Calculated properties

| Formula | Space group | Theory | Result |
|---|---|---|---|
| monoclinic NaKCsCl3 | #11 | r2SCAN+rVV10 | energy above the convex hull 38 meV atom⁻¹; E_coh per atom 3.35 eV per atom; theoretical density 2.69 g/cm^3 |
| rhombohedral ordered Rb0.5K0.5VBr4 | #148 | r2SCAN+U+rVV10 shifted to the HSE06 gap | absorption threshold for vertical transitions at α = 1 μm⁻¹ 3.25 eV; calculated energy difference ΔE (absorption onset minus band gap) 0.03 eV; absorption threshold for vertical transitions at α = 10 μm⁻¹ 3.39 eV; direct contribution to the absorption coefficient at 589 nm 0.00 per μm; ideal solar cell efficiency for a 0.5 μm thick absorber with direct absorption only 2.2 % |
| Zr2NiAl | P-1 | r²SCAN | reflectance at 450 nm 50 %; reflectance at 550 nm 53 %; reflectance at 633 nm 58 %; reflectance at 650 nm 58 % |
| SrPt3As | I4mm | r²SCAN | unscreened Drude plasma energy 3.51 eV; minimum principal-axis bare plasma energy ħω_p,min 3.29 eV; lowest-energy plasmon 10.04 eV; quasi-static Q_LSPR (−ε1/ε2) at 633 nm 0.07; solar absorptivity of the opaque material 44 %; luminous transmittance T_lum for a 10 nm thin film 28 % |
| monoclinic Ag5LaS4 | #12 | r²SCAN | E(VB) − E(VB−1) 0.08 eV |
| orthorhombic V5Si | #65 | r²SCAN | ωp 3.71 eV; RMS Fermi velocity 2.76 ×10⁵ m/s; resistivity–mean free path product (ρλ) 10.6 ×10⁻¹⁶ Ω m²; smallest principal plasma frequency 3.50 eV; largest principal plasma frequency 3.87 eV; ρλ product along the best axis 10.0 ×10⁻¹⁶ Ω m² |
| Li2ScHfPd2In2 | P-4m2 | r²SCAN | reflectance at 450 nm 49 %; reflectance at 550 nm 45 %; reflectance at 633 nm 52 %; reflectance at 650 nm 52 % |
| orthorhombic Al2Cs2Si3S10 | #43 | r2SCAN+rVV10 | Vzz(Cs) 2.97 ×10²¹ V/m²; cesium electric field gradient (EFG) asymmetry parameter 0.37; magnitude of the Cs quadrupole coupling constant 0.246 MHz; Cs NQR frequency ν_NQR (highest line) 0.052 MHz; Vzz(Al) 1.01 ×10²¹ V/m²; aluminum electric field gradient (EFG) asymmetry parameter 0.54 |
| hexagonal Sn3PdRh2Sc3 | #189 | r²SCAN | Vzz(Sc) 2.03 ×10²¹ V/m²; scandium electric field gradient (EFG) asymmetry parameter 0.29; magnitude of the Sc quadrupole coupling constant 10.8 MHz; Sc NQR frequency ν_NQR (highest line) 2.30 MHz; Vzz(Rh) 13.7 ×10²¹ V/m²; rhodium electric field gradient (EFG) asymmetry parameter 0.00 |
| monoclinic FrBiC2O6 | #15 | r2SCAN shifted to the HSE06 gap with spin–orbit coupling | refractive index extrapolated to infinite wavelength 1.78; high-frequency dielectric constant 3.18; index of refraction at 589 nm 1.82; birefringence Δn at long wavelengths 0.090; birefringence at 589 nm 0.095; Abbe number 34 |
| monoclinic ordered Rb1.5Na0.5AuSb | #6 | r2SCAN+rVV10 | valence-band hole effective mass at an angle of 20° to the reciprocal axis c* 1.7 m0; mh* (∥ b) 2.1 m0; hole effective mass at 20° from the a axis 3.5 m0 |
| triclinic C13H16ClN3O2S | #2 | r2SCAN+rVV10 | E(VB) − E(VB−1) 0.04 eV |